Computed values

Q: What does PBEsol+DMFT at 600 K with a fixed double counting, paramagnetic give for Mn3Fe8AlS16 (space group P-4m2) (double counting: fixed, kelvin: 600)?
A: The PM-state E_gap (DMFT) is 0.0 eV, the maximum persistent local magnetic moment along one axis in the paramagnetic state (DMFT) is 3.9 Bohr magnetons and the largest unscreened (instantaneous) local moment along one axis within DMFT is 4.08 Bohr magnetons.

Task: estimate the r2SCAN result for SrPd5H6 (space group P3m1).
Answer: unsigned volumetric swelling due to its hydrogen content 21.3 %

Task: estimate the r2SCAN+rVV10 result for Ba₃H₃O (space group P3̄1m, #162).
Answer: atomic volume 22.3 Å^3/atom

Q: What does r2SCAN give for TcF4 (space group Fdd2)?
A: The atomic volume is 13.3 Å^3/atom.

Q: What does r2SCAN+rVV10 give for CsTaSe₅ (space group C222₁, #20) (without spin polarization)?
A: The atomic volume is 31.4 Å^3/atom.

Q: What does r2SCAN give for Ca₅P₃H (space group P6₃/mcm, #193)?
A: The net magnetic moment μ is 0.00 μB/atom.

Q: What does r2SCAN give for ThMgCo4 (space group P63mc)?
A: The ρ_calc is 8.93 g/cm³, the signed distance to the hull of all other phases (positive above) is 73 meV per atom, the crystal binding energy relative to isolated atoms is 4.43 eV/atom and the density of states at the Fermi energy is 0.70 per eV per atom.

Task: estimate the r2SCAN result for CsBaTa2S6 (space group Cm).
Answer: ρ_calc 5.36 g/cm³, signed distance to the hull of all other phases (positive above) 18 meV per atom and crystal binding energy relative to isolated atoms 5.21 eV/atom

Q: What does r2SCAN give for MnHfO₃ (space group R3c, #161)?
A: The largest site-resolved magnetic moment is 4.09 Bohr magnetons, the net magnetization is 0.00 T and the energy advantage of parallel spin alignment over the best alternative arrangement is -42 meV per magnetic atom.

Q: What does r2SCAN give for NaCaN (space group P4/mmm, #123)?
A: The atomic volume is 19.6 Å^3/atom.

Task: estimate the r2SCAN result for RbCuSb₂Te₄ (space group Cmcm, #63).
Answer: ρ_calc 5.67 g/cm³, signed distance to the hull of all other phases (positive above) 37 meV per atom and crystal binding energy relative to isolated atoms 2.68 eV/atom

Task: estimate the PBE result for Ag₂YScO₄ (space group C2/m, #12).
Answer: formation energy from the elements -2.26 eV/atom

Q: What does r2SCAN give for KCdAs (space group P6̄m2, #187)?
A: The atomic volume is 30.4 Å^3/atom.

Task: estimate the PBE result for Mg₅Ti₃Ni₂ (space group P4/mmm, #123).
Answer: largest site-resolved magnetic moment 0.58 Bohr magnetons, net magnetization 0.00 T, magnitude of the spin polarization at the Fermi level 0.0 % and energy advantage of parallel spin alignment over the best alternative arrangement -8 meV per magnetic atom

Task: estimate the r2SCAN result for VO₂ (vanadium(IV) oxide) (space group Imma, #74).
Answer: formation energy from the elements -2.60 eV/atom
In the lab, VO2 (P21/c) shows a formation enthalpy of -172 kcal/mol, or -2.486 eV/atom (298 K).

Task: estimate the PBE result for WOs (space group Pm3̄m, #221).
Answer: net magnetic moment μ 0.00 μB/atom